amorphous InGaZnO<sub>4</sub>, Zn atom (bonded to 5 O; 3.00 Å from the defect) at an O vacancy holding one H (charge -1; as H on metal; the missing O was bonded to 1 In and 3 Zn; nearest metals In at 1.4 Å, Zn at 2.2 Å, Zn at 2.4 Å, Zn at 3.0 Å and In at 3.2 Å) by r2SCAN meta-GGA (remark: such values missed their lab check; a learned potential made the glass; metals trap two of the electrons, and in HSE06 such forms are almost never as stable as charge +1; includes a lasting rearrangement of the glass) → electric quadrupole interaction constant C_Q(⁶⁷Zn) 35.7 MHz, EFG tensor asymmetry 0.34